- NaIO2F2 (space group Cmcm), (010) biaxial strain, ε = +2.4%: PBEsol lowest q = 0 optical phonon frequency ν_opt (minus sign if imaginary) 53.39 cm^-1, average electronic part of the relative permittivity 2.705, orientationally averaged refractive index in the long-wavelength limit 1.645